compound	symmetry	case	method	remark	result	experiment
Li2Mn2N3	C2/m	-	r2SCAN meta-GGA	-	rigidity modulus 37 GPa; E 96 GPa	-
BiLa₆S₇	R3	-	r2SCAN meta-GGA	-	cell volume per atom 25.4 A^3/atom	-
FeMn₂KO₆	C2/m	temperature: 300	r²SCAN+U	-	r2SCAN+U BTE 4ph share of heat-carrying phonon scattering at room temperature 12.0 %; Λ50 (r2SCAN+U phonon BTE, 300 K) 22.3 nm	-
NiBiO₃	Pnma	-	r2SCAN meta-GGA	-	bulk modulus 139 GPa	-
zinc-blende MgS	-	temperature: 300	HSE06 hybrid DFT	-	c-axis lattice thermal conductivity at room temperature from the Boltzmann transport equation with HSE06 42.28 W/m-K	-
RuTa₂CsTe₂Se	P2₁/m	-	vdW-DF3-opt2	-	enthalpy of formation -0.63 eV/atom	-
Bi₄Na₉Rb₃	Pm3̄m	-	r²SCAN+rVV10	-	cell volume per atom 30.3 A^3/atom	-
NbFeO₄	Pbcn	-	r²SCAN+U	-	enthalpy of formation -2.46 eV/atom	-
B2 HgCa	-	-	r²SCAN+rVV10, for the best-conducting or the mean polarisation	above a zero of ε1 at 4.08 eV that is too damped to count	Epl of the lowest plasmon mode (best-conducting or average polarization) 6.95 eV	-
Si2BAsO8	P-4	-	HSE06 hybrid DFT	-	calculated smallest valence-to-conduction band separation at the same k-point 5.86 eV	-
SnGeTe₂	R3m	temperature: 300, bands: hse06, carriers: electrons, doping: 19	perturbation theory (r²SCAN)	-	electronic dielectric constant supplied to AMSET 39.5	-
BiTlNa₂	Fm3̄m	-	r²SCAN+rVV10	-	enthalpy of formation -0.37 eV/atom	-
ZnCuLi₄Si₂	P6̄m2	-	r2SCAN meta-GGA	-	rigidity modulus 43 GPa; E 101 GPa	-
MoCoTe₄	P6₃/mmc	-	r²SCAN+rVV10	-	enthalpy of formation -0.21 eV/atom	-
Li₄NaF₅	Immm	-	r2SCAN meta-GGA	-	enthalpy of formation -3.10 eV/atom	-
TlRa	Cmcm	-	r2SCAN meta-GGA	-	density 7.93 g/cm³; decomposition energy ΔEd (compound minus competing phases) 12 meV per atom; cohesion energy 2.19 eV/atom; density of states at the Fermi level 0.17 per eV per atom	-
Sc₄Nd₃CaTe₈	P2/m	no spin	r2SCAN meta-GGA	-	cell volume per atom 28.7 A^3/atom	-
Al₅CoY	P4/mmm	-	r2SCAN meta-GGA	-	total magnetic moment per atom 0.00 μB per atom	-
BaPr3Cu4	R-3m	-	r²SCAN+rVV10	4f moments left out	total magnetic moment per atom 0.00 μB per atom	-
CrTaO4	P2/c	-	HSE06, on the structure from r²SCAN+U, of the electrons alone, at long wavelengths	-	refr. index 2.232; birefringence δ 0.078	-
CdSb₂O₄	P4₂/mbc	temperature: 900, carriers: holes, doping: 19	r2SCAN meta-GGA	-	hole mobility μh at 900 K along the second-highest-mobility axis (AMSET) 0.0 cm²/Vs; polar optical phonon (POP) fraction of intrinsic hole scattering at 900 K 98 %; Fröhlich scattering rate for holes in the pristine material at 900 K 1262.6 per ps; hole drift mobility μ computed using AMSET at a carrier density of 10¹⁹ cm⁻³ and 900 K 0.0 cm²/Vs; AMSET electrical conductivity at 900 K for a hole concentration of 10¹⁹ cm⁻³ 1 S/cm; p-type PF_max (AMSET, best axis, 900 K) 2.8 μW/(cm K²)	-
HfAs	R3m	-	r²SCAN+rVV10	-	rigidity modulus 76 GPa; E 193 GPa	-
TlBiS2	R-3m	-	optB86b-vdW	-	calculated E_gap 0.38 eV	band gap = 0.4 eV
BeB4	I4/m	-	r2SCAN meta-GGA	-	total magnetic moment per atom 0.00 μB per atom	-
PtBaSi₃	I4mm	-	r2SCAN meta-GGA	-	cell volume per atom 19.7 A^3/atom	-
Zn₃HgO₄	Pmn2₁	-	Boltzmann equation in r²SCAN	-	off-diagonal share of κ_lat at room temperature with the r2SCAN meta-GGA 5.00 %; ratio of maximum to minimum directional lattice thermal conductivity at room temperature from the Boltzmann transport equation with the r2SCAN functional 1.56; smallest eigenvalue of the κL tensor at room temperature (r2SCAN-BTE) 3.48 W/m-K; r2SCAN average phonon linewidth-to-frequency ratio at room temperature 2.0 %; κl,avg (300 K, phonon BTE, r2SCAN) 4.52 W/m-K	-
Fe₅SiB₂	I4/mcm	-	r2SCAN meta-GGA	-	enthalpy of formation -0.27 eV/atom	-
TiSnF6	P1	-	a learned potential, harmonic, on a structure that the potential relaxed and DFT didn't	-	wavenumber of the lowest-lying q = 0 optical phonon computed with an ML potential (negative for an unstable mode) 28 1/cm; highest zone-centre mode wavenumber from an ML force field neglecting LO/TO splitting 722 1/cm; phonon ω_min over cell-doubling q (ML potential, < 0 if imaginary) 19 1/cm; maximum phonon frequency (machine-learning potential) 750 1/cm; mean phonon frequency ⟨ω⟩ (MLIP) 273 1/cm; upper-to-lower edge frequency ratio of the lowest phonon band gap (machine-learning potential, 1 if no gap) 1.07	-
AgBa₈P₅	P2₁/m	-	r²SCAN+rVV10	-	rigidity modulus 13 GPa; E 34 GPa	-
MoCs₂SiN₄	F4̄3m	temperature: 300	Boltzmann equation in the hybrid HSE06	-	orientationally averaged κph at room temperature from the BTE with HSE06 force constants 7.17 W/m-K; smallest eigenvalue of κ_lat (HSE06, phonon BTE, T = 300 K) 7.17 W/m-K; highest-to-lowest directional ratio of lattice thermal conductivity κl at room temperature obtained by solving the BTE with HSE06 1.00; mean relative phonon linewidth at room temperature (BTE, HSE06) 1.71 %	-
PtGeIrAsS2	Pc	-	r²SCAN+rVV10	-	density 10.00 g/cm³; decomposition energy ΔEd (compound minus competing phases) 27 meV per atom; cohesion energy 5.18 eV/atom	-
CdMg₂As₂	P3̄m1	-	HSE06 hybrid DFT	-	HSE06 hole complexity factor 9.9; smallest eigenvalue of the HSE06 hole effective mass tensor 0.15 m₀; mh* in the heaviest direction (HSE06) 1.80 m₀; minimum same-k energy spacing between the topmost valence band and the next near the valence band maximum in HSE06 0.30 eV; assured HSE06 complexity factor for holes 9.9; assured DOS mass md* for holes from HSE06 1.82 m₀	-